First-principles data

We ran PET-OMat-S (machine-learned potential) on tetragonal Ru₃Ni (space group P4/mmm, #123) and found that its C44 is 200.0 GPa, its Poisson's ratio νH in the Hill approximation is 0.271, its vL (polycrystal) is 6.263 km s⁻¹, its polycrystalline shear wave velocity is 3.511 km s⁻¹ and its Debye temperature (elastic) is 493.2 K. We ran vdW-DF on W3MoO12 (space group Pmmm) (+1.6% biaxial strain in the (010) plane, other dimensions held) and found that its energy difference ΔE with respect to the unstrained lattice is 11.40 meV/atom and its ⟨σ∥⟩ (tension positive) is 7.724 GPa. When tetragonal Fe₂ZnSi (space group P4/mmm, #123) (uniaxial strain ∥ [001]: +4.5%, transverse dimensions constant) is calculated with PBEsol+SOC, the DOS near EF (about ±0.2 eV) is 0.978 states/eV per atom, the largest local spin magnetic moment μ_spin is 0.762 μ_B and the magnitude of the largest atomic orbital magnetic moment is 0.034 μ_B. When ZrVCu2Si4 (space group P4mm) is calculated with PBEsol, the theoretical band-gap energy is 0.0 eV.